MACE-MPA-0 (machine-learned potential) gives WS2 in Pnma, no. 62 a relative energy vs. the P42/mnm polymorph of 29.70 meV/atom. DFT (PBEsol) predicts that BeO in F-43m (remark: doubtful: it includes the strain energy of another functional's geometry) has a relative energy vs. the P42/mnm polymorph of -12.00 meV/atom. DFT-LDA gives wurtzite MgO a relative energy vs. the P42/mnm polymorph of -32.23 meV/atom. EAM (force field) gives hexagonal close-packed Ta a relative energy vs. the P42/mnm polymorph of 100.7 meV/atom. DFT (PBE) predicts that rock-salt ZnO in Fm-3m, no. 225 has a relative energy vs. the P42/mnm polymorph of 126.3 meV/atom.